| Compound | Symmetry | Functional | Result |
|---|---|---|---|
| PuOsB₄ | Pbam | DFT (r2SCAN) | formation energy -0.56 eV per atom |
| MgNi2Sb | Fm-3m | DFT (r2SCAN) | states at Fermi level with spin-orbit coupling 0.39 per eV per atom |
| EuBiO2F | P21/m | DFT (r2SCAN) | states at Fermi level with spin-orbit coupling 0.91 per eV per atom |
| Sr₂SiS₄ | Ama2 | r²SCAN+rVV10 | mean electron effective mass 1.10 electron masses |
| La₂Pt₃AlGe₄ | P4̄m2 | DFT (r2SCAN) | colour CIELAB (L*) 74; colour CIELAB (a*) 0.00; colour CIELAB (b*) -2; colour CIELAB (C*) 2 |
| BaZnF₆ | R3̄m | r²SCAN shifted to the HSE06 gap | refractive index at 589 nm (across c) 2.76; refractive index at 589 nm (along c) 3.08 |
| Sr₃Ag₄Sn₄ | Immm | DFT (r2SCAN) | interband ε2 (3 eV) 9.2; interband ε2 (5 eV) 5.6 |
| Sc₅Rh₄Pt | P4/mmm | DFT (r2SCAN) | nearest neighbours (Sc–Rh) 2.78 Å; nearest neighbours (Sc–Pt) 2.81 Å |